Simulation summary

Q: What does PBEsol give for Zn on Ga's site in α-Ga2O3 in R-3c (charge -1)?
A: The distance from Zn to O (the 3 nearest O) is 1.98 Å, the stretching force constant between Zn and O (the 3 nearest O) is 5.5 eV/Å², the distance from Zn to O (the 4th to 6th nearest O) is 2.22 Å and the stretching force constant between Zn and O (the 4th to 6th nearest O) is 0.5 eV/Å².